DFT results

When tetragonal SrZn2GaGe [I4mm, #107] is calculated with PET-OMAD-S (machine-learned potential), the elastic constant C44 is 43.74 GPa, the Poisson's ratio (Hill average) is 0.235, the longitudinal speed of sound in a polycrystal is 4.210 km/s, the transverse speed of sound in a polycrystal is 2.477 km/s and the elastic Debye temperature is 303.4 K.

When trigonal Ta2WMo2C5 [P3m1, #156] is calculated with PET-OMat-S (machine-learned potential), the elastic constant C44 is 163.8 GPa, the Poisson's ratio (Hill average) is 0.254, the longitudinal speed of sound in a polycrystal is 6.867 km/s, the transverse speed of sound in a polycrystal is 3.946 km/s and the elastic Debye temperature is 588.6 K.

When tetragonal TiPdAu [I4mm, #107] is calculated with PET-OMAD-S (machine-learned potential), the elastic constant C44 is 76.80 GPa and the Poisson's ratio (Hill average) is 0.368.

We ran MACE-MPA-0 (machine-learned potential) on rhombohedral Zr2MnZn3 [R-3m, #166] and found that its elastic constant C44 is 53.61 GPa, its Poisson's ratio (Hill average) is 0.286, its longitudinal speed of sound in a polycrystal is 4.610 km/s, its transverse speed of sound in a polycrystal is 2.523 km/s and its elastic Debye temperature is 328.8 K.